Compound & Case & Method & Remark & Electronic adsorption energy ΔE$_{ads}$, exothermic negative [eV] \\
\hline
HfCp2Cl2 adsorbed on α-cristobalite SiO2(101) with 2.4 OSiMe3 and 2.4 OH per nm² & non-dissociative adsorption, θ = 0.61 nm⁻² & r2SCAN+rVV10 & not checked against measurements; distant slab atoms move, so it may depend on the cell's size; one of several forms of this termination & -0.59 \\